DFT-r2SCAN predicts that half-Heusler HfRhAs has a frequency of the highest polar LO mode of 240 cm^-1.
r2SCAN and r2SCAN+rVV10 gives tetragonal Zn3BeTe4 (I-42m, No. 121) a frequency of the highest polar LO mode of 448 cm^-1.
r2SCAN and HSE06 predicts that 6H-Ba3HoRu2O9 has a frequency of the highest polar LO mode of 735 cm^-1.
DFT-r2SCAN predicts that orthorhombic CdAsP (I212121, No. 24) has a frequency of the highest polar LO mode of 365 cm^-1.
r2SCAN and r2SCAN+rVV10 gives triclinic NSe2 (P1, No. 1) a frequency of the highest polar LO mode of 2392 cm^-1.
DFT-r2SCAN gives LaZr2F11 (Ibam) a frequency of the highest polar LO mode of 643 cm^-1.
r2SCAN+U and HSE06 predicts that monoclinic AgFe2F8 (C2/m, No. 12) has a frequency of the highest polar LO mode of 663 cm^-1.
r2SCAN and HSE06 gives tetragonal strontium copper tungstate (Sr2CuWO6) (I4/m, No. 87) a frequency of the highest polar LO mode of 789 cm^-1.
r2SCAN and HSE06 gives trigonal PdSnF6 (P-31c, No. 163) a frequency of the highest polar LO mode of 626 cm^-1.
DFT-r2SCAN gives Cu2InAlSe2S2 (P1) a frequency of the highest polar LO mode of 443 cm^-1.
DFT-r2SCAN predicts that Ba2LaTaO6 (C2/m) has a frequency of the highest polar LO mode of 660 cm^-1.
r2SCAN and r2SCAN+rVV10 gives monoclinic BaTe2F10 (C2/c, No. 15) a frequency of the highest polar LO mode of 628 cm^-1.
DFT-r2SCAN predicts that BaV2O6 (P21/c) has a frequency of the highest polar LO mode of 989 cm^-1.
DFT-r2SCAN gives orthorhombic lanthanum orthotellurate (La2TeO6) (P212121, No. 19) a frequency of the highest polar LO mode of 726 cm^-1.
DFT-r2SCAN predicts that tetragonal Sr2CuGaO3S (P4/nmm, No. 129) has a frequency of the highest polar LO mode of 687 cm^-1.
r2SCAN and HSE06 gives BaY2CuO5 (Pnma) a frequency of the highest polar LO mode of 614 cm^-1.
DFT-r2SCAN gives LiTaF6 (R-3) a frequency of the highest polar LO mode of 674 cm^-1.
r2SCAN+U+rVV10 and HSE06 predicts that rhombohedral manganese bromide (MnBr2) (R-3m, No. 166) has a frequency of the highest polar LO mode of 238 cm^-1.
DFT-r2SCAN predicts that orthorhombic magnesium chromate (MgCrO4) (Cmcm, No. 63) has a frequency of the highest polar LO mode of 1053 cm^-1.
r2SCAN+U and HSE06 gives monoclinic Sr2InWO6 (P21/c, No. 14) a frequency of the highest polar LO mode of 746 cm^-1.
r2SCAN and r2SCAN+rVV10 predicts that monoclinic CsHg2Br5 (P21/m, No. 11) has a frequency of the highest polar LO mode of 254 cm^-1.
r2SCAN+U predicts that monoclinic LaCo3O6 (C2/m, No. 12) has a frequency of the highest polar LO mode of 700 cm^-1.
r2SCAN+U and HSE06 gives γ-lithium iron(III) oxide a frequency of the highest polar LO mode of 704 cm^-1.
r2SCAN+U and HSE06 gives Y2Co(SO4)2(TeO3)2 (P-1) a frequency of the highest polar LO mode of 1227 cm^-1.